cubic In₂Y₆ON (space group No. 225) / r²SCAN / average Bader volume of Y: 17.7 Å^3 / average Bader volume of In: 42.4 Å^3 / average Bader volume of O: 13.4 Å^3 / average Bader volume of N: 15.4 Å^3
monoclinic NpSr₂NaO₆ (space group No. 14) / r²SCAN / average Bader volume of Na: 8.0 Å^3 / average Bader volume of Sr: 17.1 Å^3 / average Bader volume of Np: 12.9 Å^3 / average Bader volume of O: 15.6 Å^3
rhombohedral Sn₂Cu₄S₅ (space group No. 166) / r²SCAN / plasma frequency ω_p: 2.56 eV / Fermi velocity v_F (rms): 3.10 ×10⁵ m/s / product of resistivity and mean free path: 24.5 ×10⁻¹⁶ Ω m² / smallest principal plasma frequency: 1.82 eV / Drude plasma energy (maximum over directions): 2.86 eV / resistivity × MFP along the best axis: 19.8 ×10⁻¹⁶ Ω m²
tetragonal VFr₂Cl₅ (space group No. 123) / r²SCAN+U+rVV10 shifted to the HSE06 gap / direct absorption onset at α = 1 μm⁻¹: 3.95 eV / calculated offset of the absorption onset above the band gap: 0.90 eV / direct absorption onset at α = 10 μm⁻¹: 4.03 eV / α_dir(589 nm): 0.00 per μm / ideal solar cell efficiency for a 0.5 μm thick absorber with direct absorption only: 0.3 %